Calculated properties

Ag₆SnSO₈ in No. 141, -1% isotropic strain within the (110) plane by PBEsol -> E_strained − E_unstrained 0.927 meV/atom, mean in-plane stress (negative in compression) -0.898 GPa
ZrRhAl5 in P4/mmm, -2.4% biaxial strain in the (100) plane, other dimensions held by SevenNet-l3i5 (machine-learned potential) -> E_strained − E_unstrained 16.77 meV/atom, mean in-plane stress (negative in compression) -6.769 GPa
yttrium tantalate (YTaO₄) in No. 36, uniaxially strained by +3% along [001], zero transverse strain by PET-MAD-S 1.6+D3(BJ) (machine-learned potential) -> E_strained − E_unstrained 8.512 meV/atom, σ (uniaxial, tension positive) 6.977 GPa
MnPd₈ intermetallic in No. 139, (110) in-plane biaxial strain of -1.5%, no out-of-plane cell relaxation by PET-OMat-S (machine-learned potential) -> E_strained − E_unstrained 5.903 meV/atom, mean in-plane stress (negative in compression) -4.085 GPa
BaVMnP2 in I-4m2, -2.25% biaxial strain in the (001) plane, other dimensions held by SevenNet-l3i5 (machine-learned potential) -> E_strained − E_unstrained 10.08 meV/atom, mean in-plane stress (negative in compression) -4.007 GPa
B₅P₂Bi₂Sb in No. 160, -1.2% isotropic strain within the (112̄0) plane by PET-OMat-S (machine-learned potential) -> E_strained − E_unstrained 3.736 meV/atom, mean in-plane stress (negative in compression) -3.038 GPa
Ti₂CuAl intermetallic in No. 11, uniaxially strained by +2.4% along [100], zero transverse strain by EAM (force field) (remark: doubtful: it relaxed to a cell whose proportions differ from the given one's by over 8%) -> E_strained − E_unstrained 2.667 meV/atom, σ (uniaxial, tension positive) 2.160 GPa
In7NAs6 in R3m, +1.6% biaxial strain in the (0001) plane by PBEsol -> E_strained − E_unstrained 4.548 meV/atom, mean in-plane stress (negative in compression) 1.758 GPa